Sc3RuPt2 (P-3m1) by DFT-r2SCAN → lattice parameter along the a axis 4.591 Å, cell parameter along the c axis 5.632 Å, density 10.11 g/cm3, avg. NN distance rNN 2.776 Å, shortest interatomic contact 2.759 Å
Ag2Al6As3PTe4 (Fmm2) by HISS → hole effective mass mh* harmonically averaged over directions 0.638 m_e